Simulation summary

At the r²SCAN+D3(BJ) level, BaTl2Se4 (Cccm) (remark: doubtful: it includes the strain energy of another functional's geometry) shows a formation enthalpy of -0.90 eV atom⁻¹.

According to DFT-r2SCAN, Zr3RuPd2Al3 (P-62m) has a formation enthalpy of -0.75 eV atom⁻¹.

According to PET-OMat-S (machine-learned potential), CaZnC2N4 (R-3m) (1 + 1 superlattice) has a formation enthalpy of -0.49 eV atom⁻¹.

According to r²SCAN+D3(BJ), Sb5AsP6 (P31m) has a formation enthalpy of 0.14 eV atom⁻¹.

According to DFT-r2SCAN, MoPt2-type VNi2 has a formation enthalpy of -0.23 eV atom⁻¹.

At the DFT-PBEsol level, MgHg3STe3 (Amm2) shows a formation enthalpy of -0.30 eV atom⁻¹.

At the DFT-PBEsol level, KSr2AsO (P4/mmm) shows a formation enthalpy of -1.50 eV atom⁻¹.

At the SevenNet-l3i5 (machine-learned potential) level, K6F4BrCl (C2/m) shows a formation enthalpy of -2.47 eV atom⁻¹.

At the DFT-HSE06 level, YMg5 (P6/mmm) shows a formation enthalpy of -0.01 eV atom⁻¹.

According to r²SCAN+SOC, BaCaAsF (P4/nmm) has a formation enthalpy of -2.39 eV atom⁻¹.

According to OFR2, Ge4SiC3 (P3m1) has a formation enthalpy of 0.37 eV atom⁻¹.

According to DFT-HSE06, In4NP3 (R3m) has a formation enthalpy of -0.09 eV atom⁻¹.

At the DFT-r2SCAN level, SbAlO3 (R3m) shows a formation enthalpy of -2.24 eV atom⁻¹.

At the DFT-PBEsol level, CaSc2ZrO6 (R-3) shows a formation enthalpy of -3.41 eV atom⁻¹.

According to DFT-r2SCAN, SrMg2Ti2O7 (Imm2) has a formation enthalpy of -3.25 eV atom⁻¹.

At the AM05 level, Ta2NiIrPt2Zn2 (C222) shows a formation enthalpy of -0.48 eV atom⁻¹.